First-principles data

[PBEsol+DMFT] ZrTiAg, (100) thin film, film thickness ~9 Å: computed energy gap = 0.00 eV
[DFT-HSE06] rock salt RbBr (Fm-3m, cubic), substitutional O impurity at the Br site (OBr), 1 out of 16 (remark: doubtful: the cells may be in different spin or electronic states, so their differences needn't come from the stated change): computed largest energy gap near the Fermi level = 3.469 eV, computed occupied-unoccupied gap = 3.469 eV [lab value: undoped RbBr (Fm-3m): band gap 7.7 eV (single crystal)]